According to r2SCAN, RbErO$_{2}$ (R$\bar{3}$m) has an electron effective mass of 0.57 m0.